Calculated properties

crystal & space group & functional & remark & result & measured \\
\hline
Ba$_{7}$Fe$_{6}$S$_{14}$ & C2/c & r2SCAN+rVV10 & - & bandgap pressure coefficient α$_{P}$ -9.6 meV/GPa; calculated band-gap deformation potential dE_g/d ln V 0.42 eV; calculated direct-gap volume deformation potential a$_{V}$ 0.37 eV; d(log moment)/d(log volume) 0.11; bulk modulus of elasticity 43.9 GPa & - \\
Ta$_{2}$FePdSn$_{2}$ & I$\bar{4}$2d & r2SCAN meta-GGA & - & bandgap pressure coefficient α$_{P}$ 4.0 meV/GPa; calculated band-gap deformation potential dE_g/d ln V -0.69 eV; calculated direct-gap volume deformation potential a$_{V}$ -1.14 eV; bulk modulus of elasticity 170 GPa & - \\
CH$_{3}$EuO$_{7}$S & P4$_{3}$ & r2SCAN+rVV10 & - & bandgap pressure coefficient α$_{P}$ 27.5 meV/GPa; calculated band-gap deformation potential dE_g/d ln V -1.69 eV; calculated direct-gap volume deformation potential a$_{V}$ -1.72 eV; d(log moment)/d(log volume) 0.18; bulk modulus of elasticity 61.5 GPa & - \\
MgAs$_{4}$ & P2$_{1}$/c & r2SCAN meta-GGA & - & bandgap pressure coefficient α$_{P}$ -54.2 meV/GPa; calculated band-gap deformation potential dE_g/d ln V 2.69 eV; calculated direct-gap volume deformation potential a$_{V}$ 2.78 eV; bulk modulus of elasticity 49.6 GPa & - \\
Ti$_{2}$Pd$_{2}$GaBi & I$\bar{4}$2d & r2SCAN meta-GGA & - & bandgap pressure coefficient α$_{P}$ 6.2 meV/GPa; calculated band-gap deformation potential dE_g/d ln V -0.77 eV; calculated direct-gap volume deformation potential a$_{V}$ -0.77 eV; bulk modulus of elasticity 123 GPa & - \\
YSc$_{3}$O$_{6}$ & Ia$\bar{3}$ & r2SCAN meta-GGA & - & bandgap pressure coefficient α$_{P}$ 9.5 meV/GPa; calculated band-gap deformation potential dE_g/d ln V -1.67 eV; calculated direct-gap volume deformation potential a$_{V}$ -1.87 eV; bulk modulus of elasticity 175 GPa & - \\
Rb$_{2}$PtSe$_{2}$ & Immm & r2SCAN+rVV10 & - & bandgap pressure coefficient α$_{P}$ 9.5 meV/GPa; calculated band-gap deformation potential dE_g/d ln V -0.31 eV; calculated direct-gap volume deformation potential a$_{V}$ -1.35 eV; bulk modulus of elasticity 33.1 GPa & - \\
CsCl-type barium sulfide & - & r2SCAN+rVV10 & - & bandgap pressure coefficient α$_{P}$ -24.4 meV/GPa; calculated band-gap deformation potential dE_g/d ln V 1.27 eV; calculated direct-gap volume deformation potential a$_{V}$ 2.04 eV; bulk modulus of elasticity 52.1 GPa & bulk modulus 21.4 GPa (8-coordinate, high-pressure phase) \\
MgPdTeO$_{6}$ & P$\bar{3}$1c & r2SCAN meta-GGA & - & bandgap pressure coefficient α$_{P}$ 8.0 meV/GPa; calculated band-gap deformation potential dE_g/d ln V -0.98 eV; calculated direct-gap volume deformation potential a$_{V}$ -0.96 eV; bulk modulus of elasticity 122 GPa & - \\
dibismuth trimolybdenum dodecaoxide & C2/c & r2SCAN meta-GGA & - & bandgap pressure coefficient α$_{P}$ -101 meV/GPa; calculated band-gap deformation potential dE_g/d ln V 4.54 eV; calculated direct-gap volume deformation potential a$_{V}$ 3.49 eV; bulk modulus of elasticity 45.0 GPa & - \\
bromine monochloride & Cmcm & r2SCAN+rVV10 & - & bandgap pressure coefficient α$_{P}$ -26.1 meV/GPa; calculated band-gap deformation potential dE_g/d ln V 0.31 eV; calculated direct-gap volume deformation potential a$_{V}$ 0.18 eV; bulk modulus of elasticity 11.9 GPa & - \\
La$_{2}$CuInS$_{5}$ & Cmc2$_{1}$ & r2SCAN meta-GGA & - & bandgap pressure coefficient α$_{P}$ 28.2 meV/GPa; calculated band-gap deformation potential dE_g/d ln V -2.36 eV; calculated direct-gap volume deformation potential a$_{V}$ -2.36 eV; bulk modulus of elasticity 83.4 GPa & - \\
LaGaSe$_{2}$ & Cm & r2SCAN+rVV10 & - & bandgap pressure coefficient α$_{P}$ -29.7 meV/GPa; calculated band-gap deformation potential dE_g/d ln V 1.84 eV; calculated direct-gap volume deformation potential a$_{V}$ 2.50 eV; bulk modulus of elasticity 62.0 GPa & - \\
cesium titanium trichloride & C2/m & r2SCAN+U+rVV10 & - & bandgap pressure coefficient α$_{P}$ -80.1 meV/GPa; calculated band-gap deformation potential dE_g/d ln V 1.62 eV; calculated direct-gap volume deformation potential a$_{V}$ 1.49 eV; d(log moment)/d(log volume) 0.10; bulk modulus of elasticity 20.2 GPa & - \\
MgZn3Se4 & P-43m & r2SCAN meta-GGA & - & bandgap pressure coefficient α$_{P}$ 69.0 meV/GPa; calculated band-gap deformation potential dE_g/d ln V -4.18 eV; calculated direct-gap volume deformation potential a$_{V}$ -4.18 eV; bulk modulus of elasticity 60.6 GPa & - \\
MgV$_{3}$O$_{9}$ & C2/c & r2SCAN meta-GGA & - & bandgap pressure coefficient α$_{P}$ 16.2 meV/GPa; calculated band-gap deformation potential dE_g/d ln V -0.44 eV; calculated direct-gap volume deformation potential a$_{V}$ -0.51 eV; d(log moment)/d(log volume) 0.16; bulk modulus of elasticity 26.9 GPa & - \\
KTbP$_{4}$O$_{12}$ & P2$_{1}$ & r2SCAN meta-GGA & 4f levels left out & bandgap pressure coefficient α$_{P}$ 66.0 meV/GPa; calculated band-gap deformation potential dE_g/d ln V -3.62 eV; calculated direct-gap volume deformation potential a$_{V}$ -3.07 eV; bulk modulus of elasticity 54.9 GPa & - \\
NaLiO$_{2}$ & P6$_{3}$/mmc & r2SCAN meta-GGA & - & bandgap pressure coefficient α$_{P}$ 30.6 meV/GPa; calculated band-gap deformation potential dE_g/d ln V -2.11 eV; calculated direct-gap volume deformation potential a$_{V}$ -2.11 eV; bulk modulus of elasticity 69.1 GPa & - \\
CsMg2P3O10 & Pbcn & r2SCAN meta-GGA & - & bandgap pressure coefficient α$_{P}$ 93.4 meV/GPa; calculated band-gap deformation potential dE_g/d ln V -4.84 eV; calculated direct-gap volume deformation potential a$_{V}$ -4.84 eV; bulk modulus of elasticity 51.9 GPa & - \\
Rb$_{5}$LiNiSi$_{2}$O$_{8}$ & C2/c & r2SCAN+U & - & bandgap pressure coefficient α$_{P}$ 10.9 meV/GPa; calculated band-gap deformation potential dE_g/d ln V -0.40 eV; calculated direct-gap volume deformation potential a$_{V}$ -0.42 eV; bulk modulus of elasticity 36.6 GPa & - \\
Mg$_{2}$MnHfO$_{6}$ & R3 & r2SCAN+U & - & bandgap pressure coefficient α$_{P}$ 25.4 meV/GPa; calculated band-gap deformation potential dE_g/d ln V -4.87 eV; calculated direct-gap volume deformation potential a$_{V}$ -4.39 eV; d(log moment)/d(log volume) 0.48; bulk modulus of elasticity 192 GPa & - \\
C6H4BrNO2Pb & C2/c & r2SCAN+rVV10 & - & bandgap pressure coefficient α$_{P}$ -76.2 meV/GPa; calculated band-gap deformation potential dE_g/d ln V 1.11 eV; calculated direct-gap volume deformation potential a$_{V}$ 0.92 eV; bulk modulus of elasticity 14.6 GPa & - \\
CsErS$_{2}$ & P6$_{3}$/mmc & r2SCAN+rVV10 & 4f levels left out & bandgap pressure coefficient α$_{P}$ -38.7 meV/GPa; calculated band-gap deformation potential dE_g/d ln V 1.91 eV; bulk modulus of elasticity 49.4 GPa & - \\
Ca$_{3}$GeSi$_{2}$O$_{9}$ & P$\bar{1}$ & r2SCAN meta-GGA & - & bandgap pressure coefficient α$_{P}$ 35.7 meV/GPa; calculated band-gap deformation potential dE_g/d ln V -3.36 eV; calculated direct-gap volume deformation potential a$_{V}$ -3.90 eV; bulk modulus of elasticity 94.1 GPa & - \\